First-principles data

Li2Cu in I4/mmm, No. 139, on the lattice of Ag2Cu
functional: HSE06 hybrid DFT
lowest optical phonon at the zone centre (negative if imaginary): 218.8 cm⁻¹

Lu2AuZn in Pm, No. 6
functional: DFT (PBEsol)
lowest optical phonon at the zone centre (negative if imaginary): 69.05 cm⁻¹

MgHgZnS3 in Imm2, No. 44
functional: r2SCAN+D3(BJ)-ATM
lowest optical phonon at the zone centre (negative if imaginary): 33.12 cm⁻¹
mean electronic relative permittivity: 5.575
long-wavelength refractive index (mean over directions): 2.361

La2Ir2Ni in Immm, No. 71, +4.5% biaxial strain in the (001) plane, other dimensions held
functional: DFT (PBEsol)
lowest optical phonon at the zone centre (negative if imaginary): 53.11 cm⁻¹